DFT results

Crystal & Symmetry & Functional & Remark & E$_f$ [eV per atom] \\
\hline
Ru$_3$Ni & P4/mmm & HSE06 & doubtful: it includes the strain energy of another functional's geometry & 0.25 \\